Calculated properties

Q: What does r²SCAN give for SrPdAs (space group I41md)?
A: The mean Bader basin volume (Sr) is 18.7 Å³, the mean Bader basin volume (Pd) is 24.7 Å³ and the mean Bader basin volume (As) is 26.8 Å³.

Q: What does r²SCAN give for Ag2Al5Sr (space group Immm)?
A: The absorption of a small sphere in water (400 to 700 nm) is 10 μm²/μm³ and the absorption of a small sphere in water (700 to 1350 nm) is 4.6 μm²/μm³.